First-principles data

Task: estimate the HSE06 hybrid DFT result for Ni3PdFe (P-1).
Answer: net magnetic moment 1.21 μB/atom